Computed values

At the r²SCAN+rVV10 level, CaAgBi2 (P4/nmm) shows a computed band gap of 0.00 eV. At the r²SCAN level, the (312) Ni5GeSi surface (P4/mmm, no. 123) (no spin) shows a work function of 4.70 eV.